Calculated properties

## lone Sn in HfO2 at Δμ(O) = −1 eV
VASP (PBEsol, Makov-Payne) results
depth of the first electron: 0.444 eV
optical depth of the first electron: 1.40 eV
binding energy: 0.000 eV